Simulation summary

Formula, System, Theory, Remark, "Fermi level, counted upwards from the conduction band minimum, at which the ion takes two electrons and parts into a neutral O vacancy and a distant ion (charge +1) [eV]"
fluorine-on-oxygen substitutional defect in amorphous indium-gallium-zinc oxide (In:Ga:Zn molar ratio of 5:1:6), "originally four-coordinate O site, 1.97 Å to Zn, 2.05 Å to In, 2.12 Å to In, 2.33 Å to Zn", HISS, a learned potential made the glass; not checked against measurements; one site in one model; includes a lasting rearrangement of the glass, -0.08
chlorine-on-oxygen substitutional defect in amorphous indium-gallium-zinc oxide (In:Ga:Zn molar ratio of 3:2:1), "on O site, pre-defect bond distances to Zn/In/In = 2.01/2.04/2.10 Å", DD-PBE0, a learned potential made the glass; not checked against measurements; one site in one model, 0.15
fluorine-on-oxygen substitutional defect in amorphous indium-gallium-zinc oxide (In:Ga:Zn molar ratio of 2:1:2), "oxygen site, original nearest neighbors: Ga 1.80 Å, Zn 1.96 Å, In 2.10 Å", HSE06 (relaxed in HSE06), a learned potential made the glass; not checked against measurements; one site in one model, 0.25
fluorine incorporated in place of oxygen in an amorphous Ga-Zn-O network (Ga-to-Zn ratio of 1 to 5), "at the oxygen site with four zinc nearest neighbours at 1.90, 1.95, 1.99 and 2.06 Å prior to defect formation", DD-PBE0, a learned potential made the glass; not checked against measurements; one site in one model, -0.28